formula; space group; method; remark; formation energy from the elements [eV atom⁻¹]
In5As2Sb3; R3m; PET-MAD-S 1.6 (machine-learned potential); -; -0.27
Sr2NiO3F; P4/nmm; r2SCAN+rVV10; -; -2.68
Sr2ZnBN3; P4/mmm, no. 123; HSE06; doubtful: it includes the strain energy of another functional's geometry; -0.56
TiWMn4; F-43m, no. 216; MACE-MPA-0 (machine-learned potential); -; -0.21
Nb4Co3Ni3Al2; Pm; PBEsol; -; -0.35
CaMg5AlGa; C2/c, no. 15; LDA; -; -0.12
Al3Se4; R-3m; optB88-vdW; doubtful: it includes the strain energy of another functional's geometry; -0.83
AgCd2AlS4; I-42m, no. 121; PET-MAD-S 1.6+D3(BJ) (machine-learned potential); -; -0.92
CuO2F; C222_1, no. 20; SevenNet-0 (machine-learned potential); -; -0.64
LiAgTlAlS4; I-4, no. 82; PBEsol; -; -0.71
CaLaAgS2Se; Cmcm, no. 63; MACE-MPA-0 (machine-learned potential); -; -1.55
MgLaFe2Sb2; P-3m1; PET-OMat-S (machine-learned potential); -; -0.32
Ta3MnIr4; Cmmm, no. 65; PET-OMat-S (machine-learned potential); -; -0.56
HfCuGa; P-62m, no. 189; OFR2; -; -0.42
MoTiSiC3; P3m1, no. 156; RPA@PBEsol; doubtful: it includes the strain energy of another functional's geometry; 0.16
Zr8Mo; I4/mmm; PBEsol; -; 0.04
CuSnSb2; I-42d; PBEsol+D3(BJ); doubtful: it includes the strain energy of another functional's geometry; 0.18
TaPt5; C2/m, no. 12; PET-OMat-S (machine-learned potential); -; -0.55
RbKHgTe; F-43m, no. 216; HSE06; -; -0.83
Sn2BiSbTe5; Cmc2_1, no. 36; r2SCAN; -; -0.12
SrCd2YTe4; P2/m; r2SCAN+SOC; -; -1.06
K2Ge2Br4ICl; Pm, no. 6; PBEsol; -; -1.15
La3MnFeSb3O14; R-3m, no. 166; PBEsol; -; -2.23
Au2In; P6_3/mmc, no. 194; r2SCAN; -; -0.12